compound & space group & functional & result \\
\hline
MoO6RbSe & P312, #149 & AM05+U & calculated band gap 0.00 eV \\
MgZr3N & Pm-3m & PBEsol & volume 18.0 Å³/atom \\